Calculated properties

Calculations on HfZrTi2Pd4Cu4Ga4 (I-42m) with r²SCAN yield an electronic DOS in a window of about ±0.4 eV centered on the Fermi energy of 0.405 states/eV per atom.
With PBEsol, we obtain for Co2PdSe4 (P-1, triclinic) (C2/m order) an electronic DOS in a window of about ±0.4 eV centered on the Fermi energy of 0.671 states/eV per atom.
With LDA, we obtain for Ta2TiNb12 (I4/m, tetragonal) an electronic DOS in a window of about ±0.4 eV centered on the Fermi energy of 1.449 states/eV per atom.
Calculations on Ni6GaAl5 (Cmmm, orthorhombic) with r2SCAN+rVV10 yield an electronic DOS in a window of about ±0.4 eV centered on the Fermi energy of 0.437 states/eV per atom.